Computed values

Calculations on SnMgH6 (P312, #149) with r2SCAN+D3(BJ) yield a cell volume per atom of 10.2 A^3/atom.